Relaxed structures from a DFT study of N on O's site next to N on O's site in SnO2 (P42/mnm)

They can include metastable forms, forms that only their symmetry keeps from distorting, and reference structures, such as a clean host or a free molecule. Many lattices were held, and may come from another functional. Learned potentials proposed many of the starting structures, and made any amorphous part.

A supercell with the defect (2 N, 78 O and 40 Sn atoms, net moment 2 μB), relaxed in HSE06:
120
Lattice="9.5191 -4.7596 -6.4013 -4.7596 -9.5191 6.4013 -9.5191 4.7596 -6.4013" pbc="T T T"
O 0.901 -0.942 -11.199
O 1.46 -3.31 -9.591
O -1.461 -1.464 -9.603
Sn -0.001 0 -9.601
O -3.309 1.466 -9.6
O -3.84 -5.674 -7.997
O -0.917 -3.835 -8.004
O 3.841 -3.838 -8.002
Sn -2.375 -2.382 -8.002
Sn 2.388 -2.374 -7.998
O -3.83 -0.922 -8.003
O 0.919 -0.927 -8.002
O -5.679 0.914 -7.997
N -3.319 -8.079 -6.402
O -1.435 -6.194 -6.402
O 3.309 -6.211 -6.402
Sn 0.012 -4.752 -6.402
Sn 4.764 -4.758 -6.402
Sn -4.766 -4.746 -6.402
O -3.304 -3.296 -6.402
O 1.466 -3.298 -6.402
O 6.216 -3.299 -6.402
O -6.216 -1.463 -6.402
O -1.456 -1.462 -6.402
Sn -4.754 -0.013 -6.402
Sn -0.002 -0.007 -6.402
O -8.084 1.434 -6.402
O -3.315 1.469 -6.402
O -5.712 -8.613 -4.791
O -0.901 -8.578 -4.798
O 3.838 -8.595 -4.8
Sn 7.126 -7.153 -4.794
Sn -7.143 -7.137 -4.8
Sn -2.36 -7.117 -4.784
Sn 2.393 -7.126 -4.793
O -3.84 -5.674 -4.806
O 0.93 -5.677 -4.797
O 5.681 -5.684 -4.799
O -5.689 -3.838 -4.801
O -0.917 -3.835 -4.799
O 3.841 -3.838 -4.802
Sn -7.144 -2.378 -4.801
Sn -2.375 -2.382 -4.802
Sn 2.388 -2.374 -4.806
O -8.602 -0.925 -4.799
O -3.829 -0.922 -4.801
O 0.919 -0.926 -4.802
O -5.679 0.913 -4.806
Sn -7.159 2.357 -4.784
O -1.457 -10.978 -3.189
Sn 0.001 -9.52 -3.2
Sn 4.754 -9.522 -3.2
O -3.302 -8.061 -3.189
O 1.461 -8.056 -3.202
O 6.211 -8.066 -3.194
O -6.21 -6.225 -3.204
O -1.46 -6.209 -3.189
O 3.309 -6.213 -3.194
Sn -9.518 -4.761 -3.202
Sn -4.765 -4.762 -3.202
Sn 0 -4.759 -3.201
Sn 4.765 -4.757 -3.2
O -8.058 -3.296 -3.2
O -3.309 -3.307 -3.208
O 1.46 -3.31 -3.213
O -6.21 -1.453 -3.208
O -1.461 -1.464 -3.2
O -10.98 -1.449 -3.213
Sn -9.519 0 -3.201
Sn -4.754 0.002 -3.202
Sn -0.001 0.001 -3.202
O -3.309 1.466 -3.203
Sn 2.377 -11.897 -1.602
O 0.928 -10.435 -1.598
O -5.688 -8.604 -1.598
O -0.919 -8.593 -1.6
O 3.83 -8.597 -1.601
Sn -7.136 -7.141 -1.601
Sn -2.388 -7.145 -1.596
Sn 2.376 -7.137 -1.6
O -8.568 -5.666 -1.611
O -3.841 -5.681 -1.601
O 0.918 -5.684 -1.603
O -10.42 -3.819 -1.605
O -5.681 -3.836 -1.602
O -0.93 -3.842 -1.605
Sn -11.879 -2.358 -1.618
Sn -7.126 -2.366 -1.608
Sn -2.393 -2.393 -1.608
Sn 2.36 -2.402 -1.619
O -8.589 -0.917 -1.604
O -3.838 -0.924 -1.602
O 0.901 -0.941 -1.604
O -1.452 -10.971 -0.001
O 3.315 -10.988 0
Sn 0.002 -9.512 0
O -3.307 -8.067 0
O 1.456 -8.057 0
N -10.96 -6.2 -0.001
O -6.216 -6.221 0
O -1.466 -6.221 0
Sn -4.763 -4.762 0
Sn -0.011 -4.767 0
Sn -9.461 -4.722 0
O -8.036 -3.28 0
O -3.309 -3.308 0
O -1.483 -1.48 -0.001
Sn -0.058 -0.037 -0.001
O 0.928 -10.435 1.597
O -5.687 -8.604 1.597
O -0.919 -8.593 1.6
Sn -7.136 -7.141 1.601
Sn -2.388 -7.145 1.596
O -8.567 -5.665 1.611
O -3.841 -5.682 1.6
O -0.93 -3.842 1.604
O -1.458 -10.978 3.188
O -3.302 -8.061 3.188
O -6.21 -6.225 3.203
O -5.711 -8.613 4.79
